First-principles data

Formula & Case & Theory & Remark & Result \\
\hline
amorphous multicomponent oxide with In, Ga and Zn cations in a mole ratio of 4:2:3 & Ga atom (bonded to 4 O; 3.64 Å from the defect) at an O vacancy holding one H (charge +1; as H on metal; the missing O was bonded to 2 In and 1 Ga; nearest metals Ga at 1.7 Å, In at 2.2 Å, In at 2.3 Å, Zn at 2.7 Å and Zn at 3.5 Å) & r2SCAN & such values missed their lab check; a learned potential made the glass & ⁷¹Ga QCC (C_Q) 12.8 MHz; EFG asymmetry parameter η 0.45 \\
amorphous multicomponent oxide with In, Ga and Zn cations in a mole ratio of 1:1:2 & Ga atom (bonded to 5 O at 1.89 to 2.02 Å), melt-quench model no. 4, without defects & LAK on r2SCAN geometries & such values missed their lab check; a learned potential made the glass & ⁷¹Ga QCC (C_Q) -23.7 MHz \\
glassy Ga$_2$O$_3$ & Ga atom (bonded to 5 O; 3.38 Å from the defect) at interstitial H (charge +1; as a hydroxyl; nearest metals Ga at 2.4 Å, Ga at 2.5 Å, Ga at 2.8 Å, Ga at 3.3 Å and Ga at 3.3 Å) & HSE06 on r2SCAN geometries & such values missed their lab check; a learned potential made the glass; includes a lasting rearrangement of the glass & ⁷¹Ga QCC (C_Q) -21.7 MHz \\
amorphous multicomponent oxide with In, Ga and Zn cations in a mole ratio of 4:1:1 & Ga atom (bonded to 4 O; to 5 O without the defect; 2.45 Å from the defect) at an O vacancy (charge +2; the missing O was bonded to 3 In and 1 Ga; nearest metals In at 2.2 Å, In at 2.3 Å, In at 2.4 Å, Ga at 2.4 Å and In at 3.1 Å) & LAK on r2SCAN geometries & such values missed their lab check; a learned potential made the glass & ⁷¹Ga QCC (C_Q) 10.5 MHz \\
amorphous multicomponent oxide with In, Ga and Zn cations in a mole ratio of 3:2:1 & Ga atom (bonded to 5 O and 1 H; to 6 O without the defect; 1.98 Å from the defect) at an O vacancy holding one H (charge -1; as H on metal; the missing O was bonded to 3 In and 1 Ga; nearest metals Ga at 2.0 Å, In at 2.3 Å, In at 2.3 Å, In at 2.8 Å and Zn at 3.5 Å) & HSE06 on r2SCAN geometries & such values missed their lab check; a learned potential made the glass; it may ionize in a larger cell; metals trap two of the electrons, and in HSE06 such forms are almost never as stable as charge +1; includes a lasting rearrangement of the glass; the sign means little, as η is near 1 & ⁷¹Ga QCC (C_Q) -12.2 MHz \\
glassy InGaZnO$_4$ & Ga atom (bonded to 5 O; 2.33 Å from the defect) at an O vacancy holding two H (charge +2; as one H on metal and a hydroxyl; the missing O was bonded to 1 In and 2 Ga; nearest metals Ga at 1.9 Å, Ga at 2.1 Å, In at 2.3 Å, Zn at 2.9 Å and Zn at 3.1 Å) & r2SCAN & such values missed their lab check; a learned potential made the glass; includes a lasting rearrangement of the glass; the sign means little, as η is near 1 & ⁷¹Ga QCC (C_Q) -13.5 MHz; EFG asymmetry parameter η 0.94 \\
amorphous oxide of In and Ga in the atomic ratio 1:1 & Ga atom (bonded to 4 O at 1.78 to 1.92 Å), melt-quench model no. 1, without defects & HSE06 on r2SCAN geometries & such values missed their lab check; a learned potential made the glass & ⁷¹Ga QCC (C_Q) -25.3 MHz \\
amorphous Ga-Zn oxide (Ga:Zn = 1:1) & Ga atom (bonded to 4 O; 3.13 Å from the defect) at interstitial H (charge +1; as a hydroxyl; nearest metals Ga at 2.2 Å, Zn at 2.4 Å, Zn at 2.5 Å, Zn at 2.6 Å and Ga at 2.7 Å) & HSE06 on r2SCAN geometries & such values missed their lab check; a learned potential made the glass & ⁷¹Ga QCC (C_Q) -12.6 MHz \\
amorphous In-Ga-Zn oxide (In:Ga:Zn = 1:2:1) & Ga atom (bonded to 4 O; 3.67 Å from the defect) at an O vacancy (charge 0; the missing O was bonded to 2 Ga and 1 Zn; nearest metals Zn at 1.6 Å, Ga at 1.6 Å, Ga at 1.6 Å, Ga at 3.1 Å and Ga at 3.3 Å) & LAK on r2SCAN geometries & such values missed their lab check; a learned potential made the glass; the sign means little, as η is near 1 & ⁷¹Ga QCC (C_Q) 21.6 MHz \\
amorphous multicomponent oxide with In, Ga and Zn cations in a mole ratio of 2:1:2 & Ga atom (bonded to 5 O; 3.71 Å from the defect) at interstitial H (charge -1; as H on metal; nearest metals Ga at 1.7 Å, Ga at 1.8 Å, In at 2.7 Å, Zn at 3.0 Å and Ga at 3.3 Å) & LAK on r2SCAN geometries & such values missed their lab check; a learned potential made the glass; usually not the lowest form at this charge & ⁷¹Ga QCC (C_Q) -17.1 MHz \\
amorphous oxide of Ga and Zn in the atomic ratio 5:1 & Ga atom (with a share of the trapped electrons; neighbours O at 1.87, 1.91 and 1.97 Å; nearest metal Ga at 2.43 Å; 1.85 Å from the defect) at an O vacancy holding one H (charge -1; as H on metal; the missing O was bonded to 3 Ga; nearest metals Ga at 1.6 Å, Ga at 1.8 Å, Ga at 2.1 Å, Ga at 3.4 Å and Ga at 3.4 Å) & LAK on r2SCAN geometries & such values missed their lab check; a learned potential made the glass; metals trap two of the electrons, and in HSE06 such forms are almost never as stable as charge +1 & ⁷¹Ga QCC (C_Q) -32.0 MHz; EFG asymmetry parameter η 0.37 \\
amorphous oxide of In and Ga in the atomic ratio 1:2 & Ga atom (bonded to 5 O; 2.61 Å from the defect) at an O vacancy (charge +2; the missing O was bonded to 1 In and 2 Ga; nearest metals Ga at 2.1 Å, In at 2.1 Å, Ga at 2.2 Å, Ga at 2.6 Å and Ga at 3.4 Å) & LAK on r2SCAN geometries & such values missed their lab check; a learned potential made the glass; includes a lasting rearrangement of the glass; the sign means little, as η is near 1 & ⁷¹Ga QCC (C_Q) -6.1 MHz \\
amorphous multicomponent oxide with In, Ga and Zn cations in a mole ratio of 3:1:1 & Ga atom (bonded to 4 O; 3.73 Å from the defect) at interstitial H (charge +1; as a hydroxyl; nearest metals In at 2.4 Å, In at 2.8 Å, Zn at 2.8 Å, In at 2.8 Å and In at 2.9 Å) & HSE06 on r2SCAN geometries & such values missed their lab check; a learned potential made the glass & ⁷¹Ga QCC (C_Q) 20.6 MHz \\
amorphous oxide of Ga and Zn in the atomic ratio 2:1 & Ga atom (bonded to 5 O at 1.83 to 2.17 Å), melt-quench model no. 2, without defects & r2SCAN & such values missed their lab check; a learned potential made the glass & ⁷¹Ga QCC (C_Q) -20.3 MHz; EFG asymmetry parameter η 0.26 \\
amorphous multicomponent oxide with In, Ga and Zn cations in a mole ratio of 2:3:1 & Ga atom (bonded to 4 O; 2.87 Å from the defect) at interstitial H (charge +1; as a hydroxyl; nearest metals Ga at 2.4 Å, In at 2.4 Å, Zn at 2.5 Å, Ga at 2.6 Å and Ga at 2.9 Å) & HSE06 on r2SCAN geometries & such values missed their lab check; a learned potential made the glass & ⁷¹Ga QCC (C_Q) -21.9 MHz \\
amorphous In-Ga oxide (In:Ga = 1:5) & Ga atom (with a share of the trapped electrons; neighbours O at 1.86, 1.88 and 1.89 Å; nearest metal Ga at 2.56 Å; 1.65 Å from the defect) at an O vacancy (charge 0; the missing O was bonded to 4 Ga; nearest metals Ga at 1.3 Å, Ga at 1.6 Å, Ga at 2.3 Å, Ga at 2.3 Å and Ga at 3.4 Å) & r2SCAN & such values missed their lab check; a learned potential made the glass & ⁷¹Ga QCC (C_Q) 9.2 MHz; EFG asymmetry parameter η 0.30 \\